Computed values

r²SCAN+rVV10 predicts that InMe3 adsorbed on GaN(10-10), with one NH2 on each top Ga and one H on each top N (non-dissociative adsorption, θ = 1.01 nm⁻²) has a shortest In_ads–N_surf bond distance of 2.35 Å and a largest change in d(In–C) from the free to the adsorbed molecule of 0.030 Å.